Formula, Symmetry, System, Functional, Remark, Result
monoclinic magnesium metavanadate, C2/m, "Ti on the vanadium site (Ti_{V}), 1 in 12", MS1, -, M_tot per cell 1 Bohr magnetons; largest atomic spin magnetic moment 0.496 Bohr magnetons
rhombohedral Sc2Y3, R-3m, -, HSEsol, -, mean density of states in a window of roughly ±0.4 eV centred on EF 1.300 states/eV per atom
hexagonal VNb2TaN4, P-6m2, "(11-20) facet, 7.2 Å film", DFT-PBEsol, -, surface energy 3.17 J/m2
trigonal TiTa2C3, P-3m1, "neutral antisite Ti on the Ta sublattice (Ti_{Ta}) (site 1 of 2), 48-atom cell, from the pure elements", DFT (r2SCAN), -, formation energy -1.08 eV
trigonal TiNb2Ba3O9, P-3m1, -, r2SCAN-L, -, mean density of states in a window of roughly ±0.4 eV centred on EF 0.258 states/eV per atom
monoclinic ordered In0.75Ga0.25Se, Cm, "Ge on the In site (Ge_{In}) (site 3 of 3), 1 in 12", DFT (LDA), doubtful, M_tot per cell 0.165 Bohr magnetons; largest atomic spin magnetic moment 0.038 Bohr magnetons
monoclinic Nb3TaGa4O16, C2, -, SG4, doubtful: it includes the strain energy of another functional's geometry, "energy of mixing ΔE_mix (reference states: GaTaO4 and GaNbO4, both in space group P2/c) -0.163 meV/atom"
orthorhombic InKS, Cmcm, "(0 0 1) facet, 15.0 Å film", DFT (r2SCAN), -, ionization energy 3.73 eV
monoclinic HfY2MgO6, P21/c, -, DFT (r2SCAN), -, theoretical largest gap near EF 5.324 eV; theoretical E_LUMO − E_HOMO 5.324 eV
La2NiPdZn, Cm, -, DFT-PBEsol, -, bulk modulus 83 GPa
trigonal Zn2Hg2SeTe3, P3m1, "(11-20) facet, 4.4 Å film", hybrid DFT (HSE06), -, theoretical bandgap 2.71 eV
tetragonal AlCuNb, I4mm, "(1 0 0) facet, 8.6 Å film", DFT-PBEsol, -, theoretical bandgap 0.00 eV